First-principles data

We ran rev-vdW-DF2 on GeTiCSn (R3m) and found that its density is 5.425 g/cm³, its mean distance to the nearest neighbour is 2.242 Å, its lattice constant a is 3.222 Å, its lattice constant c is 25.65 Å and its mean distance from the Ti site to its 3 nearest neighbours is 1.985 Å.
When CdHgAsCl (P3m1) (under an applied pressure of 0.5 GPa) is calculated with revPBE+D3(BJ), the volume is 29.5 Å³ per atom.
When KH$_{2}$PO$_{3}$Te (Cm) is calculated with HSE06@PBE, the computed smallest direct gap is 4.099 eV.
When Cr$_{2}$ZrTiN$_{4}$ (Pmm2) is calculated with MACE-MPA-0 (machine-learned potential), the shear modulus (Hill average) is 90.02 GPa, the Young's modulus (Hill average) is 236.3 GPa, the Poisson's ratio (Hill average) is 0.312, the longitudinal speed of sound in a polycrystal is 7.173 km/s, the transverse speed of sound in a polycrystal is 3.746 km/s and the elastic Debye temperature is 585.5 K.
We ran DFT (PBE) on hexagonal WSi$_{2}$ and found that its density is 9.769 g/cm³, its mean distance to the nearest neighbour is 2.578 Å, its lattice constant a is 4.613 Å, its lattice constant c is 6.643 Å and its mean distance from the W site to its 10 nearest neighbours is 2.634 Å. Experiment gives it a density of 10.12 g/cm³ (CrSi2 type (C40), X-ray density) and a = 4.61, c = 6.415 Å (hexagonal C40).
When NaScZn$_{4}$As$_{4}$ (P2/m) is calculated with DFT (PBEsol), the density is 5.475 g/cm³, the mean distance to the nearest neighbour is 2.537 Å, the lattice constant a is 6.664 Å, the lattice constant b is 4.048 Å, the lattice constant c is 7.076 Å and the β of the conventional cell is 91.34 °.
When Co$_{3}$Ni$_{2}$Si$_{10}$ (Immm) (+1.5% biaxial strain parallel to (001)) is calculated with LAK, the density of states within about 0.4 eV of the Fermi level is 0.201 states/eV per atom.
We ran revPBE on NiPt (Pm-3m) (on the lattice of NiAl) and found that its magnetic moment is 0.00 μB per atom. Measurements on unstrained NiPt (disordered, Fm-3m) find a saturation moment per atom of 0.25 μB (disordered, vibrating sample magnetometer).
We ran vdW-DF-C09 on HgZnO2 (P3m1) and found that its computed band gap is 0.00 eV.
We ran DFT-LDA on TmHg (Pm$\bar{3}$m) and found that its magnetic moment is 0.61 μB per atom.
We ran DFT (PBE) on Sc$_{2}$SnHfO$_{6}$ (R$\bar{3}$) (under an applied pressure of 3 GPa) and found that its hole mass (harmonic mean over directions) is 1.611 m_e.
We ran DFT (PBEsol) on PbHgS$_{2}$ (P3m1) and found that its volume is 22.8 Å³ per atom.